Calculated properties

Formula; System; Theory; Result
[NiF3(H2O)3]⁰(aq); octahedral, spin multiplicity 2; ωB97M-V/SMD//B3LYP-D4 with no outer waters; "intrinsic atomic orbital charge on Ni 1.68 e; mean intrinsic atomic orbital charge per F ligand -0.69 e; mean intrinsic atomic orbital charge per water ligand 0.13 e; intrinsic atomic orbital charge on the most positive H 0.447 e; spin population on Ni 0.92"
aqueous [Ni(H3SiO4)(OH)(H2O)4]; "octahedral, triplet, ligand bound by 1 O, protonated at O ×3; ligand, in any protonation state: silicate"; ωB97M-V/SMD//B3LYP-D4 with no outer waters; "intrinsic atomic orbital charge on Ni 1.38 e; intrinsic atomic orbital charge on the H3SiO4 ligand -0.95 e; intrinsic atomic orbital charge on the hydroxide ligand -0.69 e; mean intrinsic atomic orbital charge per water ligand 0.06 e; intrinsic atomic orbital charge on the most positive H 0.429 e; spin population on Ni 1.77"
Ni(NH3)5(H2O)²⁺ (aq); geometry: octahedral, multiplicity: 3; ωB97M-V/SMD//B3LYP-D4 with no outer waters; "intrinsic atomic orbital charge on Ni 1.32 e; mean intrinsic atomic orbital charge per ammonia ligand 0.12 e; intrinsic atomic orbital charge on the water ligand 0.07 e; intrinsic atomic orbital charge on the most positive H 0.425 e; spin population on Ni 1.72"
Ni(CH5N)(H2O)5²⁺ (aq); "octahedral, triplet, ligand bound by 1 amine N; ligand, in any protonation state: methylamine"; ωB97M-V/SMD//B3LYP-D4 with no outer waters; "intrinsic atomic orbital charge on Ni 1.39 e; intrinsic atomic orbital charge on the methylamine ligand 0.15 e; mean intrinsic atomic orbital charge per water ligand 0.09 e; intrinsic atomic orbital charge on the most positive H 0.434 e; spin population on Ni 1.76"